Within r2SCAN+D3(BJ), ordered SnTe₀.₂₅S₁.₇₅ (P3m1, trigonal) (biaxially strained by +1.5% in the (0001) plane) (remark: without LO-TO splitting) is found to have a maximum zone-center phonon frequency (no LO-TO splitting) of 318 cm^-1.